Computed values

a free-standing (-111) film of 6 cation layers cut from monoclinic (P21/c) HfO2, 2×1 cell, bare, doped with 1 Si for Hf per 87 Å² cell, dopants in the second cation layer | PBEsol on r²SCAN+rVV10 geometries (remark: the same calculation in r2SCAN+rVV10 missed its lab check) | segregation energy, E(Si at this site) − E(Si at slab center): -0.206 eV per Si
t-ZrO2 (101) slab in vacuum (P42/nmc, 6 cation layers), indexed on a 3.6 × 3.6 × 5.2 Å cell, bare, doped with 1 Si for Zr per 45 Å² cell, dopants in the outermost cation layer | r²SCAN on r²SCAN+rVV10 geometries (remark: the same calculation in r2SCAN+rVV10 missed its lab check) | segregation energy, E(Si at this site) − E(Si at slab center): -0.152 eV per Si
a free-standing (001) film of 6 cation layers cut from polar orthorhombic (Pca21) Hf0.5Zr0.5O2, polar axis c, Hf and Zr in alternate planes, 1×2 cell, with 2 × (OH⁻ added on the positive face and H⁺ added on the negative face), doped with 1 Si for Hf per 53 Å² cell, dopants in the outermost cation layer at the polarization's negative face | LDA on r²SCAN+rVV10 geometries (remark: the same calculation in r2SCAN+rVV10 missed its lab check; includes a lasting rearrangement of the host; the doped film is only metastable with the dopants in the middle) | segregation energy, E(Si at this site) − E(Si at slab center): -1.942 eV per Si